Simulation summary

HSE06 on r2SCAN geometries predicts that a Zn atom (bonded to 4 O; 2.90 Å from the defect) at interstitial H (charge -1; as H on metal; nearest metals Ga at 1.6 Å, Zn at 2.6 Å, Ga at 2.8 Å, Zn at 2.9 Å and In at 3.0 Å) in In-Ga-Zn oxide (amorphous, 1:2:1 metal atomic ratio) (remark: such values missed their lab check; a learned potential made the glass; usually not the lowest form at this charge; includes a lasting rearrangement of the glass) has a QCC C_Q for Zn-67 of 12.3 MHz. r2SCAN+rVV10 gives GaN, layered hexagonal, buckling suppressed by constraint, cation-site dopants Zn (8.33%) and Zr (8.33%) (0% biaxial strain relative to the wurtzite phase's (0001) plane, one Ga₄₀Zn₄Zr₄N₄₈ SQS cell) a volume/cation of 22.58 Å^3, a c/a axial ratio of 1.557 and a mean in-plane stress (tensile positive) of -17.2 GPa. optB86b-vdW on r2SCAN geometries predicts that K diffusion via vacancies in intermetallic IrAl (Pm3̄m, #221) (on the Al sublattice, in a pair with one Al vacancy) (remark: not checked against measurements; may not be converged with the cell's size) has a solute–vacancy binding energy (positive = attractive) of -0.29 eV. DFT (r2SCAN) gives the (0001) surface of MoC (P-6m2) (WC-type structure, 16.9 Å slab, with a stepped cut in a cell of 5.82 × 5.82 Å at 60°, on one of the slab's two faces, for the outermost C atom) a QTAIM atomic charge of -0.88 e and a shortest C-C interatomic distance of 1.367 angstrom.